Simulation summary

formula	space group	case	method	ΔE_f [eV atom⁻¹]
monoclinic Ga2Al3Sb5	Cm	-	DFT (PBE)	-0.16
monoclinic Hf2Sn2S3Se5	Cm	nanosheet, number of layers: 1	PET-OMat-S+D3(BJ) (machine-learned potential)	-0.86